First-principles data

C₁₅H₁₄O₂ (P1̄, #2) was studied in r2SCAN+rVV10 shifted to the HSE06 gap, where its refractive index n for 589 nm light polarised at 33° to the c axis equals 1.60, its refractive index n at 6° from [100] (λ = 589 nm) equals 1.84 and its principal refractive index at 589 nm (26° from b) equals 1.98.
C₁₂H₁₆INO₂S (P2₁, #4) was studied in r2SCAN+rVV10 shifted to the HSE06 gap, where its n (E ∥ b, λ = 589 nm) equals 1.69, its refractive index n for 589 nm light polarised at 4° to the c axis equals 1.81 and its refractive index (589 nm, nearly ⊥ bc plane) equals 1.83.
Ba₂LaUO₆ (I4/m, #87) was studied in r2SCAN+U shifted to the HSE06 gap, where its refractive index for 589 nm light polarised normal to the c axis equals 2.01 and its RI at 589 nm (along c) equals 2.05.
Within r2SCAN+rVV10 shifted to the HSE06 gap, FrAuSiS₃ (C2/m, #12) is found to have a refractive index n at 3° from [100] (λ = 589 nm) of 2.09, a n (E ∥ b, λ = 589 nm) of 2.20 and a n(589 nm) nearly ⊥ ab of 2.35.
Cd₃PCl₃ (P3̄m1, #164) was studied in r2SCAN+rVV10 shifted to the HSE06 gap, where its refractive index for 589 nm light polarised normal to the c axis equals 2.19 and its RI at 589 nm (along c) equals 2.27.
K₃NdP₂S₈ (P2₁/c, #14) was studied in r2SCAN+rVV10 shifted to the HSE06 gap, where its n (E ∥ b, λ = 589 nm) equals 2.15, its refractive index n for 589 nm light polarised at 21° to the c axis equals 2.17 and its refractive index n at 21° from [100] (λ = 589 nm) equals 2.18.
BiSbTe₃ (P2/m, #10) was studied in r2SCAN+rVV10 shifted to the HSE06 gap, where its n (E ∥ b, λ = 589 nm) equals 5.97, its refractive index n_a at 589 nm equals 5.80 and its refractive index along c* at a wavelength of 589 nm equals 7.69.
C₆H₆F₄N₄O₈ (P2₁/c, #14) was studied in r2SCAN+rVV10 shifted to the HSE06 gap, where its n (E ∥ b, λ = 589 nm) equals 1.51, its n(589 nm) nearly ⊥ ab equals 1.60 and its refractive index n at 4° from [100] (λ = 589 nm) equals 1.71.
Within r2SCAN shifted to the HSE06 gap, TlS₂IO₈ (C2/m, #12) is found to have a refractive index (589 nm, nearly ⊥ bc plane) of 1.63, a n (E ∥ b, λ = 589 nm) of 1.94 and a refractive index n for 589 nm light polarised at 5° to the c axis of 1.97.
YTiSbO₆ (P3̄1c, #163) was studied in r2SCAN shifted to the HSE06 gap, where its refractive index for 589 nm light polarised normal to the c axis equals 2.08 and its RI at 589 nm (along c) equals 1.97.
Within r2SCAN shifted to the HSE06 gap, Ba₃TeO₆ (R3̄, #148) is found to have a refractive index for 589 nm light polarised normal to the c axis of 1.86 and a RI at 589 nm (along c) of 1.84.
NaLaTc₂O₈ (I4̄, #82) was studied in r2SCAN shifted to the HSE06 gap, where its refractive index for 589 nm light polarised normal to the c axis equals 2.04 and its RI at 589 nm (along c) equals 2.27.
Within r2SCAN shifted to the HSE06 gap, Sr₂MgRhO₆ (I4/m, #87) is found to have a refractive index for 589 nm light polarised normal to the c axis of 2.35 and a RI at 589 nm (along c) of 1.76.
Sr2ScOsO6 (P21/c) was studied in r2SCAN shifted to the HSE06 gap, where its n (E ∥ b, λ = 589 nm) equals 2.39, its refractive index n at 3° from [100] (λ = 589 nm) equals 2.39 and its n(589 nm) nearly ⊥ ab equals 2.53.
SrGe₅Br₁₂ (C2/m, #12) was studied in r2SCAN+rVV10 shifted to the HSE06 gap, where its refractive index along c* at a wavelength of 589 nm equals 2.38, its n (E ∥ b, λ = 589 nm) equals 2.48 and its refractive index n_a at 589 nm equals 2.48.
Cu₂GaCrO₄ (P3̄m1, #164) was studied in r2SCAN+U shifted to the HSE06 gap, where its refractive index for 589 nm light polarised normal to the c axis equals 2.50 and its RI at 589 nm (along c) equals 2.22.
Within r2SCAN+rVV10 shifted to the HSE06 gap, C₆H₉N₇O₃ (P1̄, #2) is found to have a principal refractive index at 589 nm (48° from b) of 1.50, a refractive index n for 589 nm light polarised at 38° to the c axis of 1.82 and a refractive index n at 47° from [100] (λ = 589 nm) of 2.10.
Within r2SCAN shifted to the HSE06 gap, AgZn2AlSe4 (I-42m) is found to have a refractive index for 589 nm light polarised normal to the c axis of 2.65 and a RI at 589 nm (along c) of 2.66.
CsRbSiSe₃ (C2/m, #12) was studied in r2SCAN+rVV10 shifted to the HSE06 gap, where its n (E ∥ b, λ = 589 nm) equals 2.01, its refractive index n at 14° from [100] (λ = 589 nm) equals 2.13 and its refractive index n for 589 nm light polarised at 46° to the c axis equals 2.16.
CaAg₂US₄ (Cm, #8) was studied in r2SCAN shifted to the HSE06 gap, where its refractive index n for 589 nm light polarised at 10° to the c axis equals 2.56, its refractive index n at 35° from [100] (λ = 589 nm) equals 2.69 and its n (E ∥ b, λ = 589 nm) equals 2.93.
Within r2SCAN+U shifted to the HSE06 gap, Ca₃Cu₂Ni(PO₄)₄ (P2₁, #4) is found to have a refractive index n at 15° from [100] (λ = 589 nm) of 1.65, a n (E ∥ b, λ = 589 nm) of 1.71 and a refractive index n for 589 nm light polarised at 20° to the c axis of 1.73.
Within r2SCAN+rVV10 shifted to the HSE06 gap, C₁₆H₄F₁₀N₄ (P1̄, #2) is found to have a refractive index n at 46° from [100] (λ = 589 nm) of 1.47, a principal refractive index at 589 nm (33° from b) of 1.90 and a refractive index n at 45° from [100] (λ = 589 nm) of 2.15.
Na₄PbSi₂Te₆ (C2, #5) was studied in r2SCAN+rVV10 shifted to the HSE06 gap, where its refractive index along c* at a wavelength of 589 nm equals 2.89, its n (E ∥ b, λ = 589 nm) equals 3.17 and its refractive index n_a at 589 nm equals 3.18.
Within r2SCAN+rVV10 shifted to the HSE06 gap, K(H₂SeO₃)(HSeO₃) (P2₁/c, #14) is found to have a refractive index n for 589 nm light polarised at 12° to the c axis of 1.71, a refractive index n at 14° from [100] (λ = 589 nm) of 1.77 and a n (E ∥ b, λ = 589 nm) of 1.77.
CsKLi₄Sb₂ (Pmm2, #25) was studied in r2SCAN+rVV10 shifted to the HSE06 gap, where its refractive index n_a at 589 nm equals 2.90, its n (E ∥ b, λ = 589 nm) equals 3.18 and its RI at 589 nm (along c) equals 3.16.
Within r2SCAN shifted to the HSE06 gap, Ba₅Y₂Al₂ZrO₁₃ (P6₃/mmc, #194) is found to have a refractive index for 589 nm light polarised normal to the c axis of 1.88 and a RI at 589 nm (along c) of 1.92.
Rb₂TeF₈ (Imm2, #44) was studied in r2SCAN shifted to the HSE06 gap, where its refractive index n_a at 589 nm equals 1.46, its n (E ∥ b, λ = 589 nm) equals 1.47 and its RI at 589 nm (along c) equals 1.44.
SrBiO₂Cl (Cmcm, #63) was studied in r2SCAN shifted to the HSE06 gap, where its refractive index n_a at 589 nm equals 2.05, its n (E ∥ b, λ = 589 nm) equals 1.97 and its RI at 589 nm (along c) equals 2.09.
Within r2SCAN+rVV10 shifted to the HSE06 gap, La₄AuO₄I₃ (Amm2, #38) is found to have a refractive index n_a at 589 nm of 2.51, a n (E ∥ b, λ = 589 nm) of 2.51 and a RI at 589 nm (along c) of 2.43.
C₂₄H₃₀Cl₂N₂O₆ (P1̄, #2) was studied in r2SCAN+rVV10 shifted to the HSE06 gap, where its principal refractive index at 589 nm (32° from b) equals 1.52, its refractive index n at 32° from [100] (λ = 589 nm) equals 1.80 and its refractive index n for 589 nm light polarised at 13° to the c axis equals 1.87.
Within r2SCAN+rVV10 shifted to the HSE06 gap, C16H18Cu3N2O18P4 (P-1) is found to have a refractive index n at 32° from [100] (λ = 589 nm) of 1.56, a refractive index n for 589 nm light polarised at 44° to the c axis of 1.75 and a principal refractive index at 589 nm (49° from b) of 1.84.
CuPd3F9 (Cc) was studied in r2SCAN shifted to the HSE06 gap, where its n (E ∥ b, λ = 589 nm) equals 2.15, its RI at 589 nm (along c) equals 2.23 and its refractive index at 589 nm normal to the bc plane equals 2.39.